Computed values

[RPBE] Cl diffusion along the Σ9 (221)[1-10] symmetric tilt grain boundary in fcc Cu (remark: the same calculation in r2SCAN missed its lab check; may depend on the cell's width): migration barrier of the Cl interstitial or interstitialcy (along [1-10]) = 0.34 eV